Calculated properties

* the product complex of the gas-phase protolysis RhCp(CO)2 + N2H4 → Rh(NH2NH)(CO)2 + CpH, singlet: ωB97X-D3(BJ) Rh–C separation for the bond that undergoes scission in the reaction 3.62 Å, Mayer bond order (MBO) of the Rh–C bond cleaved during the reaction 0.00, H–N separation for the bond that undergoes scission in the reaction 3.43 Å, Mayer bond order (MBO) of the H–N bond cleaved during the reaction 0.00, distance between the Rh and N atoms that become bonded in the reaction 2.01 Å, MBO(Rh–N) for the bond formed during the reaction 1.22
* gaseous Rh(CO)2⁻, singlet, anion of: dicarbonylrhodium: ωB97X-D3(BJ) Rh–C interatomic distance (central atom to ligand) 1.831 Å, θ_C-Rh-C 124 °
* the gas-phase ligand exchange Rh(C2H4)2(acac) + Al(CH3)3 → Rh(C2H4)2(CH3) + Al(acac)(CH3)2, acac: acetylacetonate: ωB97X-D3(BJ) r(Rh–C) for the bond formed in the first product 1.97 Å, Mayer bond order of the first product's new rhodium–carbon bond 1.10, Hirshfeld charge q(Rh) in the first product 0.35 e, r(Al–O) for the bond formed in the second product 1.85 Å, Al-O Mayer BO (bond formed, product 2) 1.34, Al Hirshfeld charge (product 2) 0.50 e
* transition state of the gas-phase ligand exchange Rh(cod)Cp + AlCl3 → Rh(cod)Cl + AlCpCl2, singlet path, step 1 of 2; cod: 1,5-cyclooctadiene: ωB97X-D3(BJ) Rh–C separation for the bond that undergoes scission in the reaction 2.18 Å, Mayer bond order (MBO) of the Rh–C bond cleaved during the reaction 1.29, Al–Cl separation for the bond that undergoes scission in the reaction 2.17 Å, Mayer bond order (MBO) of the Al–Cl bond cleaved during the reaction 0.85, distance between the Rh and Cl atoms that become bonded in the reaction 2.65 Å, MBO(Rh–Cl) for the bond formed during the reaction 0.34
* gaseous Rh(CO)(NO)⁻, doublet, anion of: carbonyl(nitrosyl)rhodium: ωB97X-D3(BJ) r(Rh-C) 1.815 Å, r(Rh-N) 1.844 Å, C–Rh–N angle 132 °
* transition state of the gas-phase protolysis Rh(C2H4)2Cp + HCOOH → Rh(C2H4)2(HCOO) + CpH, reaction path with spin multiplicity 1: ωB97X-D3(BJ) Rh···C separation in the bond undergoing cleavage 2.30 Å, Mayer bond order of the scissile rhodium–carbon bond 0.76, H···O separation in the bond undergoing cleavage 1.24 Å, Mayer bond order of the scissile hydrogen–oxygen bond 0.44, Rh···O separation in the nascent bond 2.12 Å, Mayer bond order between the bond-forming Rh and O atoms 0.34
* gas-phase ligand-exchange reaction RhCl3 + Zn(C2H5)2 → Rh(C2H5)Cl2 + Zn(C2H5)Cl: ωB97X-D3(BJ) (remark: a ground state's spin is unsure) r(Rh–C) for the bond formed in the first product 1.96 Å, Mayer bond order of the first product's new rhodium–carbon bond 1.03, Hirshfeld charge q(Rh) in the first product 0.39 e
* product complex of the gas-phase protolysis Rh(EtCp)(CO)2 + HI → RhI(CO)2 + EtCpH, singlet; EtCpH: 1-ethylcyclopentadiene: ωB97X-D3(BJ) Rh–C separation for the bond that undergoes scission in the reaction 2.32 Å, Mayer bond order (MBO) of the Rh–C bond cleaved during the reaction 0.71, H–I separation for the bond that undergoes scission in the reaction 5.28 Å, Mayer bond order (MBO) of the H–I bond cleaved during the reaction 0.00, distance between the Rh and I atoms that become bonded in the reaction 2.62 Å, MBO(Rh–I) for the bond formed during the reaction 0.76
* gaseous Rh(C2H4)2(acac), acac: acetylacetonate: PBE0-D3(BJ) bond length between the central Rh atom and the ligand C atom 2.101 Å, bond length between the central Rh atom and the ligand O atom 2.037 Å, IAO partial charge of the central Rh atom 0.70 e, net Bader charge on the Rh center 0.72 e
* gas-phase ligand exchange Rh(acac)(cod) + Zn(C2H5)2 → Rh(C2H5)(cod) + Zn(C2H5)(acac), acac: acetylacetonate, cod: 1,5-cyclooctadiene: ωB97X-D3(BJ) r(Rh–C) for the bond formed in the first product 2.03 Å, Mayer bond order of the first product's new rhodium–carbon bond 0.84, Hirshfeld charge q(Rh) in the first product 0.25 e, r(Zn–O) for the bond formed in the second product 1.95 Å, Zn-O Mayer BO (bond formed, product 2) 1.01, Zn Hirshfeld charge (product 2) 0.51 e
* the transition state of the gas-phase protolysis Rh(C2H4)2Cp + N2H4 → Rh(NH2NH)(C2H4)2 + CpH, singlet path: ωB97X-D3(BJ) Rh···C separation in the bond undergoing cleavage 2.42 Å, Mayer bond order of the scissile rhodium–carbon bond 0.64, H···N separation in the bond undergoing cleavage 1.54 Å, Mayer bond order of the scissile hydrogen–nitrogen bond 0.22, Rh···N separation in the nascent bond 2.01 Å, Mayer bond order between the bond-forming Rh and N atoms 0.74
* gas-phase ligand exchange Rh(C2H4)2Cp + AlH3 → RhH(C2H4)2 + AlH2Cp: ωB97X-D3(BJ) d(Rh-C) for the reacting bond of reactant 1 2.20 Å, Rh–C Mayer bond order in the first reactant (reacting bond) 1.83, first reactant's Hirshfeld charge on rhodium 0.37 e, R_Al–H (reacting bond in reactant 2) 1.59 Å, Mayer bond order in reactant 2 of the Al–H bond involved in the reaction 0.95, Al Hirshfeld charge (reactant 2) 0.49 e
* product complex of the gas-phase protolysis Rh(C2H4)2Cp + HI → Rh(C2H4)2I + CpH, spin singlet: ωB97X-D3(BJ) Rh–C separation for the bond that undergoes scission in the reaction 2.14 Å, Mayer bond order (MBO) of the Rh–C bond cleaved during the reaction 2.40, H–I separation for the bond that undergoes scission in the reaction 2.77 Å, Mayer bond order (MBO) of the H–I bond cleaved during the reaction 0.00, distance between the Rh and I atoms that become bonded in the reaction 2.71 Å, MBO(Rh–I) for the bond formed during the reaction 0.79
* gas-phase protolysis RhCp(CO)2 + CH3OH → Rh(CH3O)(CO)2 + CpH: ωB97X-D3(BJ) d(Rh-C) for the reacting bond of reactant 1 2.23 Å, Rh–C Mayer bond order in the first reactant (reacting bond) 1.68, first reactant's Hirshfeld charge on rhodium 0.21 e, R_H–O (reacting bond in reactant 2) 0.96 Å, Mayer bond order in reactant 2 of the H–O bond involved in the reaction 0.98
* gas-phase ligand exchange RhCp(CO)2 + Al(CH3)3 → Rh(CH3)(CO)2 + Al(CH3)2Cp: ωB97X-D3(BJ) r(Rh–C) for the bond formed in the first product 2.04 Å, Mayer bond order of the first product's new rhodium–carbon bond 0.86, Hirshfeld charge q(Rh) in the first product 0.23 e, r(Al–C) for the bond formed in the second product 2.26 Å, Al-C Mayer BO (bond formed, product 2) 1.88, Al Hirshfeld charge (product 2) 0.50 e
* intermediate of the gas-phase silylation Rh(C2H4)2Cp + SiH4 → Rh(C2H4)2(SiH3) + CpH, singlet spin state, its reacting bonds limited to the old rhodium–carbon and the new rhodium–silicon: ωB97X-D3(BJ) Rh–C separation for the bond that undergoes scission in the reaction 2.18 Å, Mayer bond order (MBO) of the Rh–C bond cleaved during the reaction 1.14, H–Si separation for the bond that undergoes scission in the reaction 2.21 Å, Mayer bond order (MBO) of the H–Si bond cleaved during the reaction 0.16, distance between the Rh and Si atoms that become bonded in the reaction 2.29 Å, MBO(Rh–Si) for the bond formed during the reaction 0.92
* gaseous Rh(C2H4)⁺, triplet, cation of: (ethylene)rhodium: ωB97X-D3(BJ) Rh–C interatomic distance (central atom to ligand) 2.202 Å
* gas-phase reaction Rh(CH2CHCH2)3 + H2O2 → Rh(CH2CHCH2)2(OOH) + CH3CHCH2: ωB97X-D3(BJ) d(Rh-C) for the reacting bond of reactant 1 2.13 Å, Rh–C Mayer bond order in the first reactant (reacting bond) 1.77, first reactant's Hirshfeld charge on rhodium 0.39 e, R_H–O (reacting bond in reactant 2) 0.97 Å, Mayer bond order in reactant 2 of the H–O bond involved in the reaction 0.98
* activated complex in the gas-phase protolytic reaction between Rh(CH2CHCH2)(CO)2 and HCl that yields RhCl(CO)2 and CH3CHCH2, reaction path with spin multiplicity 1: ωB97X-D3(BJ) Rh···C separation in the bond undergoing cleavage 2.10 Å, Mayer bond order of the scissile rhodium–carbon bond 1.60, H···Cl separation in the bond undergoing cleavage 1.68 Å, Mayer bond order of the scissile hydrogen–chlorine bond 0.40, Rh···Cl separation in the nascent bond 2.64 Å, Mayer bond order between the bond-forming Rh and Cl atoms 0.41
* intermediate complex in the ligand exchange Rh(CH2CHCH2)(CO)2 + Al(CH3)3 → Rh(CH3)(CO)2 + Al(CH2CHCH2)(CH3)2 in the gas phase, spin multiplicity 1, containing both the breaking and the forming bonds: ωB97X-D3(BJ) Rh–C separation for the bond that undergoes scission in the reaction 2.23 Å, Mayer bond order (MBO) of the Rh–C bond cleaved during the reaction 0.79, Al–C separation for the bond that undergoes scission in the reaction 2.34 Å, Mayer bond order (MBO) of the Al–C bond cleaved during the reaction 0.35, distance between the Rh and C atoms that become bonded in the reaction 2.14 Å, MBO(Rh–C) for the bond formed during the reaction 0.70
* intermediate of the gas-phase ligand exchange Rh(C2H4)2Cp + Al(CH3)3 → Rh(C2H4)2(CH3) + Al(CH3)2Cp, spin multiplicity 1, containing both the breaking and the forming bonds: ωB97X-D3(BJ) Rh–C separation for the bond that undergoes scission in the reaction 2.30 Å, Mayer bond order (MBO) of the Rh–C bond cleaved during the reaction 0.70, Al–C separation for the bond that undergoes scission in the reaction 2.16 Å, Mayer bond order (MBO) of the Al–C bond cleaved during the reaction 0.50, distance between the Rh and C atoms that become bonded in the reaction 2.16 Å, MBO(Rh–C) for the bond formed during the reaction 0.63
* product complex of the gas-phase protolysis Rh(CH2CHCHCH2)Cp + N2H4 → Rh(CH2CHCHCH2)(NH2NH) + CpH, spin singlet: ωB97X-D3(BJ) Rh–C separation for the bond that undergoes scission in the reaction 2.24 Å, Mayer bond order (MBO) of the Rh–C bond cleaved during the reaction 0.97, H–N separation for the bond that undergoes scission in the reaction 2.53 Å, Mayer bond order (MBO) of the H–N bond cleaved during the reaction 0.00, distance between the Rh and N atoms that become bonded in the reaction 2.02 Å, MBO(Rh–N) for the bond formed during the reaction 1.12
* transition state of the gas-phase protolysis Rh(cod)Cp + CH3OH → Rh(CH3O)(cod) + CpH, singlet path; cod: 1,5-cyclooctadiene: ωB97X-D3(BJ) Rh···C separation in the bond undergoing cleavage 2.38 Å, Mayer bond order of the scissile rhodium–carbon bond 0.65, H···O separation in the bond undergoing cleavage 1.38 Å, Mayer bond order of the scissile hydrogen–oxygen bond 0.25, Rh···O separation in the nascent bond 2.03 Å, Mayer bond order between the bond-forming Rh and O atoms 0.39
* gas-phase ligand-exchange reaction Rh(CH2CHCH2)(CO)2 + Al(CH3)3 → Rh(CH3)(CO)2 + Al(CH2CHCH2)(CH3)2: ωB97X-D3(BJ) d(Rh-C) for the reacting bond of reactant 1 2.17 Å, Rh–C Mayer bond order in the first reactant (reacting bond) 1.51, first reactant's Hirshfeld charge on rhodium 0.16 e, R_Al–C (reacting bond in reactant 2) 1.96 Å, Mayer bond order in reactant 2 of the Al–C bond involved in the reaction 1.05, Al Hirshfeld charge (reactant 2) 0.59 e
* gaseous Rh(C5Me5)⁻, quartet, anion of: (pentamethylcyclopentadienyl)rhodium: ωB97X-D3(BJ) Rh–C interatomic distance (central atom to ligand) 2.294 Å
* the transition state of the gas-phase ligand exchange Rh(CH2CHCH2)(CO)2 + AlH3 → RhH(CO)2 + AlH2(CH2CHCH2), singlet path, step 1 of 2: ωB97X-D3(BJ) Rh–C separation for the bond that undergoes scission in the reaction 2.13 Å, Mayer bond order (MBO) of the Rh–C bond cleaved during the reaction 1.80, Al–H separation for the bond that undergoes scission in the reaction 1.74 Å, Mayer bond order (MBO) of the Al–H bond cleaved during the reaction 0.57, distance between the Rh and H atoms that become bonded in the reaction 1.78 Å, MBO(Rh–H) for the bond formed during the reaction 0.40
* the reactant complex of the gas-phase ligand exchange Rh(cod)Cp + AlCl3 → Rh(cod)Cl + AlCpCl2, singlet; cod: 1,5-cyclooctadiene: ωB97X-D3(BJ) Rh–C separation for the bond that undergoes scission in the reaction 2.21 Å, Mayer bond order (MBO) of the Rh–C bond cleaved during the reaction 1.66, Al–Cl separation for the bond that undergoes scission in the reaction 2.11 Å, Mayer bond order (MBO) of the Al–Cl bond cleaved during the reaction 1.14, distance between the Rh and Cl atoms that become bonded in the reaction 5.18 Å, MBO(Rh–Cl) for the bond formed during the reaction 0.00
* gas-phase ligand-exchange TS for Rh(CH2CHCH2)3 + SiH(CH3)3 → RhH(CH2CHCH2)2 + Si(CH2CHCH2)(CH3)3, reaction path with spin multiplicity 1: ωB97X-D3(BJ) Rh···C separation in the bond undergoing cleavage 2.34 Å, Mayer bond order of the scissile rhodium–carbon bond 0.42, Si···H separation in the bond undergoing cleavage 2.00 Å, Mayer bond order of the scissile silicon–hydrogen bond 0.21, Rh···H separation in the nascent bond 1.56 Å, Mayer bond order between the bond-forming Rh and H atoms 0.65
* an intermediate of the gas-phase silylation Rh(CH2CHCH2)(CO)2 + Si2H6 → Rh(SiH3)(CO)2 + SiH3CH2CHCH2, singlet, whose only reacting bonds are the old Rh-C and the new Rh-Si: ωB97X-D3(BJ) Rh–C separation for the bond that undergoes scission in the reaction 2.16 Å, Mayer bond order (MBO) of the Rh–C bond cleaved during the reaction 1.61, internuclear distance R(Si-Si) of the bond that undergoes scission 2.93 Å, Mayer bond order of the Si-Si bond cleaved in the reaction 0.17, distance between the Rh and Si atoms that become bonded in the reaction 2.37 Å, MBO(Rh–Si) for the bond formed during the reaction 0.78
* gaseous RhMe3, name: trimethylrhodium: ωB97X-D3(BJ) Rh–C interatomic distance (central atom to ligand) 1.971 Å, θ_C-Rh-C 97 °
* gas-phase ligand-exchange TS for Rh(CH2CHCH2)(CO)2 + BH3 → RhH(CO)2 + BH2CH2CHCH2, singlet channel, step 2 out of 2: ωB97X-D3(BJ) Rh–C separation for the bond that undergoes scission in the reaction 2.31 Å, Mayer bond order (MBO) of the Rh–C bond cleaved during the reaction 0.80, B–H separation for the bond that undergoes scission in the reaction 2.28 Å, Mayer bond order (MBO) of the B–H bond cleaved during the reaction 0.04, distance between the Rh and H atoms that become bonded in the reaction 1.59 Å, MBO(Rh–H) for the bond formed during the reaction 0.83
* gaseous Rh(CO)4⁻, singlet, anion of: tetracarbonylrhodium: ωB97X-D3(BJ) Rh–C interatomic distance (central atom to ligand) 1.917 Å, minimum bond angle θ(C–Rh–C) 109 °, ∠(C–Rh–C)_max 110 °